Computed values

Crystal; Space group; System; Theory; Result
MgPd2Cu; -; (110) surface slab, slab thickness of about 11 Å; PBEsol; "lattice constant a 4.295 Å; lattice parameter b 6.074 Å; avg. NN distance rNN 2.593 Å; out-of-plane distance between the outermost atoms 8.918 Å"
(100) ordered Mg0.5Cd0.5S surface; P-4m2, no. 115; film 14.2 angstroms in thickness; r2SCAN+D4; electron affinity 3.74 eV